First-principles data

- SeH(SiH$_3$)⁺ → SeH⁺ + SiH$_3$ (gas phase): ωB97M-V//ωB97X-D3(BJ) (remark: not checked against measurements) dissociation energy D_0 3.87 eV
- wurtzite GaN [P63mc], As on Ga's site, charge +1, spin 1/2, about C3v symmetry: PBEsol on HSE06 geometries (remark: this charge is never the stable one) net spin magnetization summed over all As sites 0.19 electrons, net spin magnetization summed over all Ga sites 0.08 electrons, net spin magnetization summed over all N sites 0.73 electrons
- HCl adsorbate on hexagonal La$_2$O$_3$(0001) bearing 10.0 OH per nm² from hydroxylation, coverage 0.83 per nm², reacted: split into Cl (on La) and H (on O), 1 Cl-H bond opened: RPBE-D3//r2SCAN+rVV10 (remark: not checked against measurements; one of several forms of this termination; the surface is metastable, as it has a lower form; other products may be lower) energy of reactive adsorption from the gas phase, negative for exothermic adsorption -2.01 eV
- sinoite (disilicon dinitride oxide), $\mathrm{P_{Si}}$–$\mathrm{H_{i}}$, defect charge of -2: DFT-r2SCAN (remark: such values missed their lab check) silicon 2p initial-state chemical shift in binding energy, referenced to the perfect lattice and averaged over the 2 atoms in the higher-valued of 2 distinct sets lying 2.9 Å from the centre of the defect -1.42 eV, Si 2p XPS binding energy shift from the pristine host (initial-state approximation, one atom 3.0 Å away from the defect center) -1.42 eV, N 1s XPS binding energy shift from the pristine host (initial-state approximation, one atom 3.1 Å away from the defect center) -1.25 eV, Si 2p XPS binding energy shift from the pristine host (initial-state approximation, one atom 3.5 Å away from the defect center) -2.37 eV, initial-state O 1s core-level binding-energy shift relative to the perfect crystal (single atom 3.6 Å from the defect center, lower value of the 2 inequivalent sites at that distance) -1.28 eV, O 1s BE(defective) − BE(pristine), initial state only, single atom, higher-valued of 2 kinds of site at 3.6 Å from the defect centre -1.22 eV
- gas-phase reaction W(PF3)5 → W(PF3)4 + PF3: ωB97M-V//PBE0-D3(BJ) (remark: this method missed its lab check) bond dissociation enthalpy, ΔH_298 187.3 kJ/mol, reaction free energy at 298 K and 1 bar 141 kJ/mol, reaction free energy at 500 K and 1 bar 107 kJ/mol, reaction free energy at 700 K and 1 bar 74 kJ/mol
- gaseous SiH2(iBu)⁺, singlet, cation of: dihydrido(isobutyl)silicon: ωB97X-D3(BJ) zero point energy (ZPE) 3.783 eV
- HCl adsorbed on the mixed cobalt/silicon-terminated (100) face of CoSi already covered with 8.5 chlorine atoms per square nanometer, supercell area of 1.17 nm²: rev-vdW-DF2 (remark: the surface itself rearranges) internal Cl-H bond length of the adsorbate 1.30 Å
- bare Ru(0001), tetrakis(dimethylamido)hafnium adsorbed on a full inhibitor layer of HCOOH (bound by HCOOH → CHO2* + ½ H2; 7.6 per nm²), less one molecule per cell,, 1.57 nm² cell: rev-vdW-DF2//r2SCAN+rVV10 (remark: not checked against measurements) adsorption energy of the intact molecule, negative when bound -0.77 eV
- second transition state in the aqueous cleavage of the Ge-Te bond of GeH2(OH)-TeGeH3 (a cluster model of GeTe) by acid hydrolysis with H3O⁺, 3 further explicit waters, etchant at 1 mol/L, direct path with no adduct; at this point: Ge-O forms and Ge-Te breaks: B3LYP-D4/C-PCM Ge–Te distance to the leaving group 2.701 Å, modulus of the imaginary frequency ω$_i$ 41 cm⁻¹, Ge-O distance (forming bond) 2.912 Å, bond angle between the attacking and departing groups 176 °
- outward diffusion of O at the Al/Ir-terminated IrAl(110) surface, the most weakly bound atom of an adsorbed layer of 9.8 O atoms/nm² (5 per cell), with the others left on the surface, from its most stable site up to 2.15 Å deep to that on the surface: rev-vdW-DF2 (remark: not checked against measurements; the saddle leads to a state with another adatom moved) overall electronic energy barrier (w/o ZPVE) 0.34 eV, zero-point energy correction to the barrier -0.01 eV, ν$_0$(300 °C) 6.7e+12 s⁻¹
- transition state of the gas-phase reaction Si(CH3)2(N(CH3)2)2 + HOSiH2OSiH2OH → Si(CH3)2(N(CH3)2)(OSiH2OSiH2OH) + HN(CH3)2, singlet path; second reactant: a molecular model of a pair of neighbouring silanols; surface modeled: silica: ωB97X-D3(BJ) modulus of the imaginary frequency ω‡ 114 cm⁻¹, sum of Hirshfeld atomic charges Σq over the fragment from reactant 1 0.38 e
- a-InGaZnO$_4$ (6.9 OH/nm²), Cl atom (in a molecule with no bond to the surface; accepting 2 H bonds from O) of intact adsorbed SiMe3Cl, at a coverage of 0.86/nm²: r2SCAN+rVV10 (remark: one small patch, and a learned potential made the glass; the surface is metastable, as it has a lower form; partly dissociated, with a bond stretched by over 18%; at best metastable, as a reacted form is lower) min. accepted H-bond length (H···A, donor O) 1.97 Å, perpendicular height above the outermost heavy atom of the adsorbate-free substrate 1.3 Å
- α-germanium, point defect $\mathrm{La_{Ge}}$: DD-RSH-CAM (remark: a further charge may be stable; this method missed its lab check) highest thermodynamically stable charge state 1 e, lowest thermodynamically stable charge state -1 e
- bridged organosilica glass (SiCOH) with 25% CH$_2$ and 75% O bridges (simulated as Si$_{32}$C$_{16}$O$_{48}$H$_{32}$), reaction Si-O + HCl → Si-Cl + H-O of one molecule with one Si-O bond, at one 1.63 Å bond in a bridge with Si–O–Si angle 148°, chosen for an energetically low product, nearest neighbours 3 O and 1 C for the attacked Si and 2 Si for the leaving O: r2SCAN on r2SCAN+rVV10 geometries (remark: barely checked against measurements; the glass is a bond-switching model; probably about 0.2 eV too low, to judge by coupled cluster on molecules) E(TS) − E(free molecule) − E(empty glass) 1.71 eV, activation energy relative to the molecule's lowest-energy state next to the bond 1.62 eV
- bare (110)-oriented molybdenum surface, ordered monolayer of the amine C4H11N (R-NH2 → RNH2*, R = butyl), 3.58 × 10¹⁴ molecules/cm², 1 per cell: BEEF-vdW on rev-vdW-DF2 geometries (remark: not checked against measurements) SAM formation energy per molecule vs the unfunctionalized surface and gas-phase precursor (negative if exothermic) -0.99 eV, work function of the unfunctionalized surface 4.79 eV
- an adlayer of atomic W on W(110), 1.14 nm² cell: optB88-vdW//rev-vdW-DF2 (remark: not checked against measurements) average formation energy per adsorbate with respect to solid W, 0.9 adsorbates/nm² 1.22 eV, average formation energy per adsorbate with respect to solid W, 14.1 adsorbates/nm² 0.01 eV
- atomic O adsorbed on chlorinated rutile TiO2(110), with 2.6 terminal Cl and 2.6 bridging Cl per nm², surface coverage 0.87 /nm²: HSE06-D3//r2SCAN+rVV10 (remark: not checked against measurements; depends on the slab's thickness; a bond of the surface opens) adsorption energy (negative if bound) -2.90 eV, adsorption energy with respect to 1/2 O$_2$(g) -0.19 eV
- wurtzite AlN [P63mc], Si on N's site, charge +2, spin 3/2, about C3v symmetry, nucleus: N with 4 Al at 1.86 to 1.91 Å, 2.94 Å from the atom with the most spin, mean of 3 alike: r2SCAN on HSE06 geometries (remark: in a test radical the isotropic part was over 25% off the all-electron value) ¹⁴N Fermi contact hyperfine constant 6.80 MHz, ¹⁴N anisotropic hyperfine constant b (A∥ = a + 2b) 1.99 MHz
- Ni(cyclo[CCHCHCHCH])(CH2CHCH2) adsorbed on Ni/Si-terminated NiSi(111): rev-vdW-DF2 Bader net charge Q$_{ads}$ -1.53 e, work function shift on adsorption at 1 adsorbate per 1.16 nm² -0.28 eV, top harmonic vibrational frequency of the adsorbed species 3129 cm⁻¹
- a-Al$_2$O$_3$ (7.2 OH/nm²), intact adsorbed BF3, at a coverage of 0.90/nm²: r2SCAN on r2SCAN+rVV10 geometries (remark: one small patch, and a learned potential made the glass; the surface is metastable, as it has a lower form; a bond of the surface opens) ΔE$_{vac}$ relative to the adsorbate-free surface 0.31 eV
- oxygen vacancy near the interface between a HfO$_2$/SiO$_2$ stack and Si$_{0.75}$Ge$_{0.25}$(001) strained to the silicon lattice, 2.6 Å into the amorphous SiO2 from interface 1, the upper (001) face of Si0.75Ge0.25 against SiO2, total charge 0, reaction: among the atoms of Si-Si + H2, a step that breaks H-H and forms Hf-O, Si-H and Si-H: HISS (remark: one path at one site in one model; the reactants have a lower arrangement; not checked against measurements) E$_{IS}$ − E(site⁰) − E(H$_2$, gas) 0.27 eV
- hydroxylated m-ZrO$_2$($\bar{1}$11) slab carrying 4.5 bridging OH per nm², MoO2Cl2 adsorbed on a full inhibitor layer of aniline (bound by aniline + OH* → C6H6N* + H2O; 2.3 per nm²), surface cell area 1.33 nm²: rev-vdW-DF2//r2SCAN+rVV10 (remark: not checked against measurements) adsorption energy of the intact molecule, negative when bound -1.83 eV
- Rh(111) with 1.0 F per nm² on its terrace, etch step *Rh + *F → RhF(g) (the Rh is an adatom, and takes F from the terrace), 0.99 nm² cell: rev-vdW-DF2//r2SCAN+rVV10 (remark: not checked against measurements; its electronic state is in doubt; r2SCAN+rVV10's magnetism here may be an artefact) E$_{rxn}$ to the adsorbed product state -0.14 eV, reaction energy to the adsorbed product in its most stable configuration found -0.64 eV
- gas-phase reaction TiF4(NH3) → TiF4 + NH3: r2SCAN-D4//PBE0-D3(BJ) (remark: not checked against measurements) bond dissociation enthalpy, ΔH_298 74.8 kJ/mol